Ca3Sn5 [No. 63] by DFT-r2SCAN -> formation energy -0.55 eV per atom
AgNpSe2 [No. 14] by DFT-r2SCAN -> density 8.53 g/cm³, energy above competing phases 17 meV/atom, cohesive energy 4.33 eV/atom
Sr(SCN)2 (strontium thiocyanate) [No. 15] by DFT-HSE06 -> calculated band gap 5.00 eV
Ag4Pd5 [No. 139], (1 0 0)-oriented surface by DFT-r2SCAN -> surface energy 1.47 J/m²